When the (131) surface of YSc2In3Se6 (space group C2/m) (ending in 2 Se over YSc2In3Se2, from the bulk band edges) is calculated with HSE06, the ionization potential is 3.61 eV.
We ran r2SCAN with HSE06 band edges on Eu on Ca's site in CaZnOS (space group P63mc) (in the growth that favours it most) and found that its formation energy with Fermi level in mid gap is 0.03 eV.
We ran r2SCAN+rVV10 on the Va<sub>O</sub><sup>0</sup> defect in monoclinic sulfur trioxide (SO<sub>3</sub>) (space group P2<sub>1</sub>/c) (site 4e at 0.29 0.2 0.44, O-rich) and found that its unrelaxed formation energy is 1.99 eV and its change of net moment is 0.0 μB.
We ran r2SCAN on cubic rhenium trioxide(111) surface (space group Pm-3m) (top layer a half layer of O, then Re) and found that its surface energy is 0.87 J/m2.